Computed values

| compound | symmetry | case | functional | result |
|---|---|---|---|---|
| BeCu3Te4 | P-43m | - | r²SCAN+D3(BJ) | formation energy -0.1 eV/atom |
| Rb2AgHoF6 | I4/m | at the lattice parameters of Rb2NaHoF6 | GGA-PBEsol | mean distance to the nearest neighbour 2.289 Å; mean distance from the Ag site to its 6 nearest neighbours 2.355 Å |